Computed values

crystal	symmetry	theory	electrons per atom (filled shells, Mn 3d)	band centre from the Fermi level (filled shells, Mn 3d) [eV]	electrons per atom (filled shells, Ni 3d)	band centre from the Fermi level (filled shells, Ni 3d) [eV]
Ca2MnNi2	C2/m, monoclinic	r2SCAN	5.6	-3.23	9.0	-1.68